DFT results

BaSbTe3 [P212121] was studied in r2SCAN, where its net spin moment equals 0.00 Bohr magnetons per atom.
Within r2SCAN, Ca3 F4 S8 Sb4 Sr1 [P1, #1] is found to have a net spin moment of 0.00 Bohr magnetons per atom.
As1 Ge1 Mg1 P1 [I2₁2₁2₁, #24] was studied in HSE06, where its calculated E_gap equals 1.96 eV.
Al1 B1 S3 (31-1) [Cc, #9] was studied in r2SCAN, where its γ_surf equals 0.43 J/m².
Within r2SCAN, K5Sr2O2 [I-42m] is found to have a volume per atom of 51.4 Å³ per atom.
Within r2SCAN, In6SnO7(OH)7 [P1] is found to have a shear modulus μ of 66 GPa and a Young's modulus of 170 GPa.
N4 Sr1 Ti3 [R-3m, #166] was studied in r2SCAN, where its calculated E_gap equals 0.00 eV.
Within r2SCAN, orthorhombic NaTaO3 [Pnma] is found to have a bulk modulus B of 134 GPa.
Within r2SCAN+rVV10, F2 Nb1 O2 Tl1 [Cm, #8] is found to have a ρ of 6.41 g/cm^3 and an E_coh per atom of 5.50 eV atom⁻¹.
Within Boltzmann transport with scattering in proportion to the density of states (r2SCAN's bands fitted to HSE06's, with spin-orbit coupling), Ag3 Ge3 P6 Sn2 [I-43m, #217] (temperature: 300, bands: hse06, doping: 18) is found to have a thermoelectric power at an electron density of 10¹⁸ cm⁻³ and 300 K for a relaxation time inversely proportional to the density of states of -387 uV/K and a p-type Seebeck coefficient S at 10¹⁸ cm⁻³ and 300 K (DOS-proportional scattering) of 643 uV/K.
Within r2SCAN, Al3 Re1 Tm2 [P6₃/mmc, #194] is found to have a ρ of 8.90 g/cm^3, an energy above the convex hull of competing phases of -21 meV atom⁻¹ and a DOS at the Fermi level of 0.45 per eV per atom.
Within r2SCAN, Ga1 La2 Li2 Pr4 [I4/mmm, #139] (remark: 4f moments left out; the magnetic order is undecided) is found to have a net spin moment of 0.27 Bohr magnetons per atom.